[DD-r²SCAN] GaAs, V_As–Si_Ga, lowest-energy structure taken separately for each charge (remark: the pair may not be bound): relaxation volume for q = +2, E_F at the VBM = 4.0 Å³, relaxation volume ΔV_rel of the +2 charge state, Fermi energy at the conduction band edge = 40.5 Å³, strain derivative of the defect formation energy, dE_f/dε, for biaxial tension in the (001) plane, q = +2, E_F at the VBM = -21 meV/%, minimum ∂E_form/∂ε over orientations, uniaxial tension along [110] with lateral relaxation, charge state +2, Fermi level at E_v = -14 meV/%, maximum strain derivative of the defect formation energy over orientations, uniaxial tension along [110], charge state +2, Fermi level at the VBM = -7 meV/%